a collision-limit estimate on ωB97M-V//PBE0-D3(BJ) gives the gas-phase reaction WCl6 → WCl5 + Cl (remark: not checked against measurements; spin-orbit coupling is treated only roughly) a log10 of an upper bound on the high-pressure rate constant in s⁻¹ (200 °C) of -2.2, a log10 of an upper bound on the high-pressure rate constant in s⁻¹ (300 °C) of 1.3 and a log10 of an upper bound on the high-pressure rate constant in s⁻¹ (400 °C) of 3.7.